Calculations on TaV3Se10 (space group Pm, No. 6) with rev-vdW-DF2 yield a ΔE_mix vs. Pmmn V2Se5 and Pmmn Ta2Se5 of 3.601 meV atom⁻¹.